Computed values

Formula & Symmetry & Theory & Remark & B/G & Longitudinal sound velocity [km/s] & Transverse elastic wave velocity vt [km/s] & Average speed of sound [km/s] & θD [K] & κph,min [W/mK] \\
\hline
tetragonal Ti2CrMn5B2 & #127 & DFT (r2SCAN) & metallic, and in good metals electrons carry most of the heat & 1.18 & 6.66 & 4.20 & 4.62 & 612 & 1.7 \\